First-principles data

| crystal | space group | case | theory | remark | result |
|---|---|---|---|---|---|
| BaP2O4H4 | Ccce | uniaxial strain ∥ [001]: +1% | r²SCAN+D3(BJ) | - | distance from phosphorus to the furthest atom in its first coordination sphere 1.512 Å |
| Mg2AgAlTe4 | I-42m | - | DFT-HSE06 | - | computed minimum direct band gap 2.631 eV; orientationally averaged effective hole mass (harmonic average) 0.481 m_e |
| Nb7Ni | R-3m | - | DFT-r2SCAN | - | ρ 8.599 g/cm^3; mean NN distance 2.751 Å; lattice parameter a 9.245 Å; cell parameter along the c axis 11.10 Å; mean bond length between the Ni site and its 14 nearest neighbours 2.989 Å |
| NbVInC | P-3m1 | - | DFT-HSE06 | - | lowest ω_opt(Γ) (< 0 if imaginary) 69.26 1/cm |
| Pb2Sn2HgS5 | Cm | - | PET-OMat-S (machine-learned potential) | - | formation enthalpy -0.41 eV/atom |
| AsS (arsenic(II) sulfide) | C2/c | - | rev-vdW-DF2 | doubtful | electron effective mass m* 0.63 m_e |
| Li2HgSiS2Se2 | Fmm2 | - | DFT-PBEsol | - | isotropic shear modulus μ (Hill approximation) 16.02 GPa; Young's modulus E in the Hill approximation 42.46 GPa; Poisson's ratio ν_H in the Hill approximation 0.325; longitudinal sound velocity v_l (polycrystalline) 3.745 km/s; v_t (polycrystal) 1.907 km/s |
| TaNbAu6Zn4 | P4/mmm | P = 10 GPa | PET-OMat-S (machine-learned potential) | - | average volume per atom 15.6 Å³/atom |
| DySH | P-6m2 | - | MACE-MPA-0 (machine-learned potential) | - | bulk modulus 105 GPa |
| Sn3TeSeS4 | - | sheet | DFT (LDA) | doubtful | electron effective mass m* 0.33 m_e |
| Ca5Au4Mg | P4/mmm | uniaxial strain ∥ [001]: -2.4% | SevenNet-0 (machine-learned potential) | - | average volume per atom 25.5 Å³/atom |
| TiCuAg | P6/mmm | - | EAM (force field) | without LO-TO splitting | maximum zone-center phonon frequency (no LO-TO splitting) 330 1/cm |
| Co4PtNi3 | C2/m | under biaxial strain of -1.5% in the (100) plane | DFT-PBEsol | - | lattice parameter a 17.00 Å; b 2.499 Å; cell parameter along the c axis 4.239 Å; ρ 11.56 g/cm^3; mean NN distance 2.438 Å; shortest Pt–neighbor distance in the first coordination shell 2.460 Å |
| MnFeCoNi5 | P4/mmm | - | DFT-PBEsol | - | total magnetic moment per atom 1.29 μB/atom |
| NaHTe | P4/nmm | - | rev-vdW-DF2 | doubtful: the cell is unstable against strain in DFT | elastic tensor component C11 7.11 GPa; elastic tensor component C12 25.86 GPa; elastic tensor component C13 1.56 GPa; elastic tensor component C33 17.72 GPa; elastic tensor component C44 -18.96 GPa |
| K3VTe4 | I-43m | - | DFT-HSE06 | - | computed minimum direct band gap 1.373 eV; elastic tensor component C11 26.41 GPa; elastic tensor component C12 5.41 GPa; elastic tensor component C44 -2.27 GPa |